## ZrTaNi4Te6 (space group Pm)
r2SCAN+rVV10 results
mean distance from the Ta site to its 10 nearest neighbours: 2.797 Å

## ordered TaSi₀.₅Ge₁.₅ (space group C2)
DFT-r2SCAN results
mean distance from the Ta site to its 10 nearest neighbours: 2.797 Å